First-principles data

optB88-vdW predicts that Sb-site Sn (site 2 of 2) in B5P2AsSb2 (R3m) (1 in 6) (remark: doubtful) has a net spin magnetic moment per cell of 0.000 Bohr magnetons and a largest atomic spin magnetic moment of 0.000 Bohr magnetons.

DFT-LDA predicts that a neutral Nb vacancy in LiSc2NbO6 (R3) (40-atom cell) has a net spin magnetic moment per cell of 5 Bohr magnetons and a largest atomic spin magnetic moment of 0.665 Bohr magnetons.

HSE03 gives a neutral vacant N site (next to 6 Hf) in Hf2VN3 (P-3m1) (24-atom cell) a net spin magnetic moment per cell of 8.845 Bohr magnetons and a largest atomic spin magnetic moment of 2.089 Bohr magnetons.

GGA-PBEsol gives Al-site Ge (4-fold site) in CaAl2SiO6 (Cc) (1 in 8) a net spin magnetic moment per cell of 1 Bohr magnetons and a largest atomic spin magnetic moment of 0.157 Bohr magnetons.

GGA-PBEsol predicts that a neutral vacant S site (next to 1 Ni) in a sheet of NiTa2S6 (27-atom cell) (remark: doubtful) has a net spin magnetic moment per cell of 0.384 Bohr magnetons.

DFT-LDA predicts that a neutral vacant Bi site (site 1 of 2) in CaBi2ZrO6 (R3) (30-atom cell) has a net spin magnetic moment per cell of 0.999 Bohr magnetons and a largest atomic spin magnetic moment of 0.342 Bohr magnetons.

LAK gives Zn-site Cu in CdZn2S2Te (Imm2) (25% Cu) (remark: doubtful) a net spin magnetic moment per cell of 0.405 Bohr magnetons and a largest atomic spin magnetic moment of 0.112 Bohr magnetons.

HISS predicts that O-site Br (5-fold site) in lanthanum orthoferrite (Pnma) (1 in 24) (remark: doubtful) has a net spin magnetic moment per cell of 25 Bohr magnetons.

GGA-PBEsol gives Ta-site Pd in tantala (Cmmm) (1 in 8) a net spin magnetic moment per cell of 0.993 Bohr magnetons and a largest atomic spin magnetic moment of 0.214 Bohr magnetons.

HLE17 gives a neutral N interstitial in KH2N (P21212) (32-atom cell) a net spin magnetic moment per cell of 1 Bohr magnetons and a largest atomic spin magnetic moment of 0.370 Bohr magnetons.

r²SCAN+D4 predicts that N-site C (next to 1 Al and 2 Si) in SrAlSiN3 (P2_1) (1 in 24) has a net spin magnetic moment per cell of 1 Bohr magnetons and a largest atomic spin magnetic moment of 0.413 Bohr magnetons.

r²SCAN gives vanadium-site Na in zircon scandium vanadate (1 in 8) a net spin magnetic moment per cell of 4 Bohr magnetons and a largest atomic spin magnetic moment of 0.732 Bohr magnetons.

LDA+U gives vanadium-site Pb in fergusonite yttrium orthovanadate (1 in 4) a net spin magnetic moment per cell of 1 Bohr magnetons and a largest atomic spin magnetic moment of 0.155 Bohr magnetons.

r²SCAN predicts that Cu-site Pt in chalcopyrite CuBSe2 (I-42d) (1 in 10) has a net spin magnetic moment per cell of 1 Bohr magnetons and a largest atomic spin magnetic moment of 0.395 Bohr magnetons.

GGA-PBEsol gives Se-site As (next to 1 Be) in MgBeSe2 (Cm) (1 in 24) a net spin magnetic moment per cell of 1 Bohr magnetons and a largest atomic spin magnetic moment of 0.262 Bohr magnetons.

vdW-DF-cx gives P substituting for O in MoOCl3 (C2) (1 in 6) a net spin magnetic moment per cell of 5 Bohr magnetons and a largest atomic spin magnetic moment of 0.753 Bohr magnetons.

SOGGA11 gives Co-site Fe (site 1 of 2) in Ti3TaCo8 (P-4m2) (6.25% Fe) (remark: doubtful) a net spin magnetic moment per cell of 0.786 Bohr magnetons.

r²SCAN+rVV10 gives Ga substituting for Si in Lu2SiO5 (P21/c) (1 in 4) a net spin magnetic moment per cell of 1 Bohr magnetons and a largest atomic spin magnetic moment of 0.498 Bohr magnetons.

SOGGA gives Mn-site Bi in cesium tetrachloromanganate(II) (C2/m) (1 in 4) a net spin magnetic moment per cell of 4.001 Bohr magnetons and a largest atomic spin magnetic moment of 4.400 Bohr magnetons.

r²SCAN+D3(BJ) predicts that a neutral vacant As site (site 3 of 5) in GaAl6P2As5 (R3m) (42-atom cell) has a net spin magnetic moment per cell of 1 Bohr magnetons and a largest atomic spin magnetic moment of 0.086 Bohr magnetons.

BLYP+D3(BJ) predicts that Se-site As (site 2 of 4) in ordered In0.625Ga0.375Te0.5Se0.5 (P3m1) (1 in 12) (remark: doubtful) has a net spin magnetic moment per cell of 0.419 Bohr magnetons and a largest atomic spin magnetic moment of 0.120 Bohr magnetons.

DFT-LDA predicts that As-site W in tetragonal ADA (H6AsNO4) (1 in 4) (remark: doubtful: a missing or small moment may come from starting with too little spin, or none) has a net spin magnetic moment per cell of 0.002 Bohr magnetons.

GGA-PBEsol predicts that F-site O (6-fold site) in Rb3NiF7 (P4/mbm) (1 in 28) has a net spin magnetic moment per cell of 1 Bohr magnetons.

DD-RSH-CAM predicts that Se-site Cl (site 1 of 5) in Zn6Se5Te (P3m1) (20% Cl) (remark: doubtful) has a net spin magnetic moment per cell of 0.125 Bohr magnetons and a largest atomic spin magnetic moment of 0.045 Bohr magnetons.